Simulation summary

Ta5NbC6 (space group P-62m); rSCAN (remark: doubtful: it includes the strain energy of another functional's geometry); energy of mixing from TaC and NbC in the P-62m structure: -13.41 meV/atom
hexagonal TaNb5C6 (space group P-6); r²SCAN (remark: doubtful: the cell and its end members may not have kept one structure); energy of mixing from TaC and NbC in the P-62m structure: -11.30 meV/atom